Compound, Symmetry, Case, Theory, Plasma energy of the free electrons [eV], measured
ScZr3Ru4, No. 229, "wavelength: 1550, thickness: 10", "r2SCAN, from the optical spectrum", 5.26, -
Ca3YSe3I, No. 221, -, "r2SCAN+rVV10, from the optical spectrum", 4.57, -
Al, P63/mmc, -, "r2SCAN, from the optical spectrum", 10.56, Al (Fm-3m): plasma energy 14.8 eV
MgAl2Zr7N11, No. 8, "wavelength: 555, thickness: 200", "r2SCAN, from the optical spectrum", 2.90, -
PtCu3Ga4Al4, No. 215, -, "r2SCAN, from the optical spectrum", 7.31, -
Ca3Sc2S5, No. 166, -, "r2SCAN, from the optical spectrum", 3.43, -
Hg2TeF5, No. 8, -, "r2SCAN, from the optical spectrum", 3.34, -
Li2TlAl, F-43m, -, "r2SCAN, from the optical spectrum", 2.97, -